DFT results

| Compound | Symmetry | System | Functional | Remark | Theoretical E_g(surface) [eV] |
|---|---|---|---|---|---|
| KGeON | Pca2_1 | (120) face, outermost layer K (out of KGe), subsurface O, N, Ge (out of KGe) and K | r2SCAN meta-GGA | - | 2.94 |
| Ba3In2O5Cl2 | I4/mmm | (001) face, outermost layer Cl, subsurface Ba | r2SCAN meta-GGA | - | 2.18 |
| Li3Ba2TaN4 | C2/c | (100) face, outermost layer Li, subsurface Ba | r2SCAN meta-GGA | - | 1.80 |
| Al2MoO6 | P4_2/mnm | (100) face, outermost layer 3 O, subsurface Al2Mo | r2SCAN meta-GGA | - | 0.65 |
| Rb2ZnBr4 | Pnma | (001) surface, ending in Rb over 2 Br | r2SCAN+rVV10 | - | 4.30 |
| Ba2In5P5 | Pnma | (100) face, outermost layer Ba, subsurface Ba and P | r2SCAN+rVV10 | - | 0.49 |
| Ho2Cu(SO4)2(TeO3)2 | P-1 | (011) face, outermost layer half a plane of O, subsurface half a plane of S2O2, O, half a plane of O and Ho | r2SCAN meta-GGA | 4f levels left out | 1.67 |
| SrCu4S3 | Cmcm | (100) surface, ending in SrCu4S3 over SrCu4S3 | r2SCAN meta-GGA | - | 0.19 |